Computed values

compound	system	functional	remark	result
elementary step Zn(C2H5)2* → Zn(C2H5)* + C2H5* on Ru(0001) in the presence of 4.9 preadsorbed C2H5 per nm²	slab area 1.02 × 10⁻¹⁴ cm² per cell	rev-vdW-DF2	this method missed its lab check on clean surfaces' barriers; an adsorbed state may be short-lived; the layer has a lower arrangement that the search missed; the search may have missed a lower arrangement of the layer; no saddle, as the path falls straight to the products	peak energy of the proposed reaction pathway with respect to the adsorbed reactant 0.15 eV
Al(C2H5)3* → Al(C2H5)2* + C2H5* on CH2CHCH2-precovered (3.0 nm⁻²) Al/Rh-terminated RhAl(110)	slab area 1.01 × 10⁻¹⁴ cm² per cell	r2SCAN+rVV10//rev-vdW-DF2	the same calculation in rev-vdW-DF2 missed its lab check on clean surfaces' barriers; it may split as it lands; the barrier may be too high, as the path starts above the reactants' lowest state; no saddle was found on the path	peak energy of the proposed reaction pathway with respect to the adsorbed reactant 0.26 eV
the reaction Ir(C2H4)2(Cp)* → Ir(C2H4)(Cp)* + C2H4* on Ir(111) precovered with 1.2 (Cp) per nm²	1.61 nm² cell	rev-vdW-DF2	this method missed its lab check on clean surfaces' barriers; no saddle was found on the path	peak energy of the proposed reaction pathway with respect to the adsorbed reactant 1.52 eV; barrier along the proposed path, relative to the gas-phase reactant 0.68 eV
reaction Al(Me-amd)(C2H5)* → Al(Me-amd)* + C2H5* on Al-terminated Ni2Al3(10-11)	Me-amd: N,N'-dimethylacetamidinate	optB88-vdW//rev-vdW-DF2	the same calculation in rev-vdW-DF2 missed its lab check; the barrier may be far too high, as the top wasn't joined to the reactant; no saddle, as the path falls straight to the products	peak energy of the proposed reaction pathway with respect to the adsorbed reactant 1.47 eV